When a Nb-for-Ag substitution (site 2 of 2) in orthorhombic silver thioarsenate in Pmn2$_1$, No. 31 (1 in every 12 substituted) is calculated with evGW0@r2SCAN (remark: doubtful), the computed widest DOS gap near the Fermi level E$_F$ is 0.728 eV.